DFT results

We ran DFT-HSE06 on N on O's site in amorphous In-Ga-Zn oxide (In:Ga:Zn = 4:2:3) (at an O site originally bonded to Ga at 1.88 Å, Zn at 2.05 Å, Zn at 2.06 Å, In at 2.41 Å, Fermi level at the conduction band minimum, against ½N2 and ½O2) (remark: a learned potential made the glass; not checked against measurements, and a related check on crystals missed; a single hole may be bound too weakly; one site in one model) and found that its formation energy of the defect in the 0 charge state is 4.73 eV.